Computed values

Zn2NCl (Pna2_1, No. 33) by r2SCAN+rVV10 -> formation energy from the elements -0.68 eV atom⁻¹
CsBaSb (P6_3/mmc, No. 194) by r2SCAN+rVV10 -> formation energy from the elements -1.02 eV atom⁻¹
CsBrF (I4/mmm, No. 139) by r2SCAN+rVV10 -> formation energy from the elements -2.00 eV atom⁻¹
Li2YS2 (P63/mmc) by r2SCAN+rVV10 -> formation energy from the elements -1.77 eV atom⁻¹